DFT results

Crystal  Space group  Functional  Remark  Result
Na3Pu2F8  Cmmm  r2SCAN+U  -  plasma frequency 0.71 eV; rms Fermi velocity 0.78 ×10⁵ m/s; resistivity times mean free path 80.2 ×10⁻¹⁶ Ω m²; lowest plasma frequency 0.06 eV; highest plasma frequency 1.05 eV; resistivity times mean free path along best axis 38.2 ×10⁻¹⁶ Ω m²
U2Mo3Si4  No. 14  r²SCAN  metallic, and in good metals electrons carry most of the heat  bulk over shear modulus 1.75; longitudinal sound speed 5.48 km/s; transverse sound speed 3.12 km/s; mean sound speed 3.47 km/s; Debye temperature 403 K; minimum lattice thermal conductivity 0.99 W/(m K)
AcCoPaO5  C2/c  r2SCAN+U shifted to the HSE06 gap  -  refractive index at 589 nm (at 18° from c) 1.95; refractive index at 589 nm (along b) 2.03; refractive index at 589 nm (at 39° from a) 2.04
YCo5Ga7  No. 44  r²SCAN  -  resistivity times mean free path along worst axis 29.1 ×10⁻¹⁶ Ω m²; spin polarisation of current 49 %
Na2NdYSe4  No. 10  r2SCAN+rVV10  -  hole mass (at 2° from a) 0.88 m_e; hole mass (along b) 0.89 m_e; hole mass (at 2° from the normal to the ab plane) 1.3 m_e
VRh2Al3  No. 123  r²SCAN  -  plasma frequency 3.13 eV; rms Fermi velocity 3.23 ×10⁵ m/s; resistivity times mean free path 18.4 ×10⁻¹⁶ Ω m²; lowest plasma frequency 2.48 eV; highest plasma frequency 3.41 eV; resistivity times mean free path along best axis 14.7 ×10⁻¹⁶ Ω m²
RbVF4  No. 15  r2SCAN+U  -  formation energy -3.21 eV per atom
FeGeOSe  Pca21  r2SCAN+rVV10  -  electron mass within layers 2.9 m_e; electron density of states mass 10 m_e; effective density of conduction states at 300 K 8.2e+20 per cm³; distance to the next conduction band of its spin 0.00 eV; hole mass 1.1 m_e; hole mass within layers 0.76 m_e